formula & case & theory & remark & isotropic ¹⁴N hyperfine coupling a [MHz] & axial ¹⁴N hyperfine coupling b (A∥ = a + 2b) [MHz] & quadrupole coupling eQVzz/h of ¹⁴N [MHz] & net spin on the atom (in its Voronoi cell) [electrons] \\
\hline
AlN & Ti–Hf complex (Ti$_\text{Al}$–Hf$_\text{Al}$), charge -1, spin 3/2, about C1 symmetry, nucleus: N with 4 Al at 1.87 to 1.92 Å, 3.53 Å from the atom with the most spin & DD-PBE0 on HSE06 geometries & the ground state is unsure & 4.83 & 0.47 & -0.20 & 0.042 \\